Calculated properties

Formula & Space group & System & Functional & Calculated E$_{g}$^dir [eV] \\
\hline
monoclinic InCu$_{2}$ScO$_{4}$ & C2/m & (001) plane strained biaxially by -2% & PBE & 1.356 \\
Mg6SeSTe4 & C222 & - & PBE+D3(BJ) & 2.307 \\
SnSb2S2Te2 & - & sheet, +1% biaxial strain in its plane & revPBE & 0.432 \\
orthorhombic TaScO$_{4}$ & Cmmm & lattice parameters set to AlTaO$_{4}$ values & PBEsol & 2.677 \\